First-principles data

fcc Rh Σ5 (310)[001] symmetric tilt grain boundary with Ni segregant, solute in place of Rh, solute density per area 4.38 nm⁻²
functional: r²SCAN
minimum Ni-Rh internuclear distance: 2.35 angstrom
Bader-analysis charge state of the nickel solute (negative = electrons gained): 0.21 e
expansion normal to the boundary relative to the clean boundary: -0.13 angstrom